Computed values

Compound; Space group; Theory; Result
PbGe; #156; BLYP; N(E) within ~0.2 eV of E_F 0.489 states/eV per atom
Zn2AsN3; Cmc21; DFT (r2SCAN); ε_s 10.8